Computed values

1. Cl-passivated 2×1 Si(100) surface with each dimer atom capped by a single Cl, one impact of a neutral 5 eV F atom, incident along the normal, on a line that passes 1.91 Å from Si 1.2 Å below the top and 0.14 Å from Si 2.5 Å below the top, slab at 0 K: r2SCAN molecular dynamics (remark: the total energy wasn't well conserved; one trajectory, not a mean) largest kinetic energy acquired by a recoiling Si atom of the target 4.60 eV, largest kinetic energy acquired by a recoiling Cl atom of the target 0.10 eV